Calculated properties

(010) Ag3 Br1 I2 surface [No. 44], 13.5 Å film / PET-MAD-S 1.6 (machine-learned potential) / specific surface energy: 0.09 J/m²
(110) ordered Zr₀.₆Ti₀.₄N surface [No. 139], 8.9 Å film / HSE03 (remark: doubtful: it includes the strain energy of another functional's geometry) / specific surface energy: 1.39 J/m²
(112̄0) Al4 N1 P3 surface [No. 160], 3.7 Å film / BEEF-vdW (remark: doubtful: it includes the strain energy of another functional's geometry) / specific surface energy: 0.52 J/m²
Ba4Au3 [R-3m], (10-11) surface, 9.4 Å film / PBEsol / specific surface energy: 0.49 J/m²
(101̄0) Ge2 Ni3 Zr1 surface [No. 194], 10.3 Å film / MACE-MPA-0 (machine-learned potential) / specific surface energy: 1.65 J/m²
(101) Mn4 Nb5 W1 surface [No. 123], 6.0 Å film / PET-OMat-S (machine-learned potential) / specific surface energy: 2.80 J/m²
K2Hg2AsSb [P3m1], (11-20) surface, 4.7 Å film / PBEsol / specific surface energy: 0.33 J/m²
(110) Hf2 N5 Nb1 Zr2 surface [No. 107], 4.5 Å film / PBEsol / specific surface energy: 1.63 J/m²
(112̄0) NiAs-type TiSe surface, 10.1 Å film / r2SCAN+SOC (remark: doubtful: it includes the strain energy of another functional's geometry) / specific surface energy: 0.96 J/m²
(100) Ga2 Mg4 Sr1 surface [No. 65], 4.5 Å film / optB88-vdW (remark: doubtful: it includes the strain energy of another functional's geometry) / specific surface energy: 0.83 J/m²
(112̄0) Au1 Ge1 Hf4 N2 surface [No. 187], 4.8 Å film / HSE06 (remark: doubtful: it includes the strain energy of another functional's geometry) / specific surface energy: 1.83 J/m²
(001) Au1 Rb1 S2 Se1 surface [No. 15], 13.7 Å film / LDA (remark: doubtful: it includes the strain energy of another functional's geometry) / specific surface energy: 0.28 J/m²
(110) Ga1 Pt5 Zn4 surface [No. 123], 8.0 Å film / r2SCAN+SOC (remark: doubtful: it includes the strain energy of another functional's geometry) / specific surface energy: 1.64 J/m²
(101̄1) Pd3 Pt3 Rh1 surface [No. 148], 11.4 Å film / BEEF-vdW (remark: doubtful: it includes the strain energy of another functional's geometry) / specific surface energy: 1.97 J/m²
(010) Cs2 Na1 O4 V1 surface [No. 11], 9.2 Å film / r²SCAN / specific surface energy: 0.40 J/m²
(100) Ca1 Ir1 Sn3 surface [No. 107], 7.1 Å film / PET-OMAD-S (machine-learned potential) (remark: doubtful: the cells may differ in a second way, such as a distortion that only some of them made, so their differences needn't come from the stated change) / specific surface energy: 0.71 J/m²
(101) Al3 Co1 Rh2 surface [No. 123], 11.1 Å film / r²SCAN (remark: doubtful) / specific surface energy: 2.70 J/m²
(100) C1 Ge1 Si1 Sn1 surface [No. 25], 16.2 Å film / MS1 (remark: doubtful: it includes the strain energy of another functional's geometry) / specific surface energy: 0.62 J/m²
(110) Ag1 Bi1 In1 surface [No. 216], 12.0 Å film / PBEsol+D3(BJ) (remark: doubtful: it includes the strain energy of another functional's geometry) / specific surface energy: 0.88 J/m²
ErCu2In [Fm-3m], (110) surface, 4.6 Å film / MACE-MPA-0 (machine-learned potential) / specific surface energy: 1.06 J/m²
Nb [Cccm], (001) surface, 4.8 Å film / PET-OMat-S (machine-learned potential) / specific surface energy: 2.01 J/m² [experiment: Nb (Im-3m): mean surface energy = 2.1 J/m² (high temperature, near melting point)]
(001) Al1 Mo4 S8 surface [No. 119], 4.8 Å film / LDA (remark: doubtful: it includes the strain energy of another functional's geometry) / specific surface energy: 0.75 J/m²
Y5PdCu4 [P4/mmm], (101) surface, 10.1 Å film / r2SCAN+D3(BJ) / specific surface energy: 1.70 J/m²
Cd2Zn3S2Se3 [R3m], (11-20) surface, 8.0 Å film / HSE06 / specific surface energy: 0.31 J/m²